Crystal	Space group	System	Method	Remark	net magnetization [Bohr magnetons per atom]
TiCr2NbO8	C222	-	r2SCAN meta-GGA	-	0.4
Hf2MnCo3 intermetallic	R-3m	-1% isotropic strain within the (0001) plane	DFT-LDA	-	0.3
TaNbNiAl intermetallic	F-43m	at the lattice parameters of TaMoNiAl	r2SCAN+rVV10	-	0.0
CuZnP2O7	C2/c	-	HSE06 hybrid DFT	-	0.1
CaRhCoP2	I-4m2	at 16 GPa	r2SCAN meta-GGA	-	0.2
Ti2Ag3	I4/mmm	at 15 GPa	r2SCAN meta-GGA	-	0.4
BaMnOsO6	P312	-3% biaxial strain in the (0001) plane	DFT (PBEsol)	-	0.3
ZrV2SeS5	Cm	-	r2SCAN+rVV10	-	0.2
BaCoC2O6	R-3m	FM state	PBEsol+SOC	-	0.3
IrTl2PO8	Cmmm	-	r2SCAN meta-GGA	-	0.1
ordered NbMnRuAl0.75Ga0.25	P-43m	-	r2SCAN meta-GGA	-	0.2
Cr2Co3Ir3	Fmmm	-	r2SCAN meta-GGA	doubtful	0.1